First-principles data

- TiRh₄Zn₂Ge (No. 123), (001) biaxial strain, ε_∥ = +2%, ε_⊥ = 0: MGGAC density of states within about 0.2 eV of the Fermi energy 0.334 states/eV per atom